Computed values

Q: What does r2SCAN+rVV10 give for B1 Cs1 N2 Rb2 (P42/mnm)?
A: The net magnetic moment is 0.0 μB/atom.